Simulation summary

Formula & Symmetry & Method & E_form [eV atom⁻¹] \\
\hline
TiMo2Cr2 & Cmcm, No. 63 & r²SCAN & 0.1 \\
SrLaPd2P2 & P-3m1 & r²SCAN & -1.3 \\